Computed values

| crystal | space group | system | functional | result |
|---|---|---|---|---|
| alpha-HoSF | - | at 300 kelvin | r2SCAN | cubic forces at classical thermal displacements percent of harmonic 14; four phonon percent of heat carrying phonons scattering 6; tunnelling percent of conductivity 4 |
| Sc3As2 | No. 62 | - | r2SCAN | highest phonon frequency 285 cm-1; mean phonon frequency 185 cm-1; Debye temperature of the mean phonon frequency 355 K; widest phonon gap 0 cm-1; zero point energy 34.4 meV/atom; isochoric specific heat at 298 K 0.408 J/(g K) |